First-principles data

We ran DFT (PBEsol) on HfNbInC in P-3m1 and found that its bulk modulus is 156 GPa.
We ran r2SCAN meta-GGA on PtCu6 in R-3 (on the lattice of NiCu6) and found that its bulk modulus is 251 GPa.
We ran SevenNet-0 (machine-learned potential) on Ag2AlGaO4 in P2/m and found that its bulk modulus is 138 GPa.
We ran HSE06 hybrid DFT on CdAl2O4 in P-42m and found that its bulk modulus is 115 GPa.
When LuNi2TaO6 in R3 is calculated with CAM-B3LYP, the bulk modulus is 182 GPa.
We ran PET-OMat-S (machine-learned potential) on SrPtP6 in C2/m and found that its bulk modulus is 44 GPa.
We ran PET-MAD-S 1.6 (machine-learned potential) on Sc3As2Te in P-3m1 and found that its bulk modulus is 76 GPa.
When Hf2CoIr2NiAl2 in P-4m2 is calculated with r2SCAN meta-GGA, the bulk modulus is 199 GPa.
We ran PET-MAD-S 1.6 (machine-learned potential) on V3Ru3Ga2 in R3m and found that its bulk modulus is 209 GPa.
When HgCd3S4 in R3m is calculated with r2SCAN meta-GGA, the bulk modulus is 61 GPa.
We ran PET-OMat-S (machine-learned potential) on Zr4Cd in C2/m and found that its bulk modulus is 79 GPa.
When RbK4CuAs2 in R-3m (on the lattice of RbK4CuSb2) is calculated with DFT (PBEsol), the bulk modulus is 8 GPa.
We ran SG4 on BiSbO4 in Cmmm and found that its bulk modulus is 154 GPa.
When Mn2FeSn3 in Cmmm is calculated with DFT-LDA, the bulk modulus is 139 GPa.
We ran DFT (PBEsol) on PtNi2Cu2Al5 in P4mm and found that its bulk modulus is 159 GPa.
We ran PET-OMat-S (machine-learned potential) on Be4CdSe2Te3 in R3m and found that its bulk modulus is 54 GPa.